Formula, Space group, System, Theory, Remark, Result
Be2GaTi3, "P-3m1, No. 164", "neutral antisite Be on the Ti sublattice (BeTi) (next to 6 Be, 2 Ga and 6 Ti), 36-atom simulation cell", DFT-PBE, -, DOS within ~0.4 eV of E_F 0.652 states/eV per atom
HfZrCN (11-20) surface, "R3m, No. 160", t_film = 4.9 Å, SevenNet-0 (machine-learned potential), -, γ_surf 2.81 J m-2
Nb2MnSi6, C222, "(001) surface, 13.1 Å film", DFT-PBE, -, average nearest-neighbor distance 2.501 Å; distance between the top and bottom atomic planes of the slab 10.79 Å; minimum interatomic distance 2.460 Å
FeSi-type cobalt monosilicide (001) surface, -, t_film = 11.1 Å, DFT-PBEsol, doubtful: it includes the strain energy of another functional's geometry, γ_surf 2.41 J m-2
Si2CGe, I-42d, "P substituting for Ge, 1 in 8", DFT (LDA), -, computed largest E_g near the Fermi energy 0.284 eV; computed occupied-unoccupied gap 0.000 eV
In3GaSe4, "P3m1, No. 156", "neutral In vacancy (VIn) (site 2 of 3), 32-atom supercell, referenced to the pure elements", MACE-MPA-0+D3(BJ) (machine-learned potential), -, formation energy 2.19 eV
HfZrN2, "P4/mmm, No. 123", -, WC, doubtful: it includes the strain energy of another functional's geometry, "E_mix (ref. ZrN and HfN, both Fm-3m) -2.253 meV/atom"
Na2HgO2, -, "slab cut parallel to the (110) plane, thickness ≈ 7 Å, Cu substituted for the outermost Hg", DFT-PBE, -, average nearest-neighbor distance 2.075 Å; thickness between the outermost atoms 4.872 Å; nearest-neighbor distance between a substituted site and the rest of the film 1.770 Å
CsCuZrN2, "P-4m2, No. 115", -, DFT-PBEsol, -, a 3.775 Å; length of lattice vector c 6.759 Å; calculated density 5.442 g/cm3; average nearest-neighbor distance 2.309 Å; Cu–neighbour distance averaged over the 4 closest atoms 2.121 Å
MgBi (11-20) surface, "P-6m2, No. 187", t_film = 3.6 Å, DFT-PBEsol, -, DOS within ~0.2 eV of E_F 0.414 states/eV per atom
Ga4AlSb5, "Cm, No. 8", "neutral antisite Al on the Ga sublattice (AlGa) (site 4 of 4), 30-atom supercell, referenced to the pure elements", MACE-MPA-0 (machine-learned potential), -, formation energy -0.03 eV
yttrium disilicide (YSi2), "P6/mmm, No. 191", "neutral Si vacancy (VSi), 24-atom simulation cell, Y-rich chemical potentials", PW91, doubtful: it includes the strain energy of another functional's geometry, formation energy -1.57 eV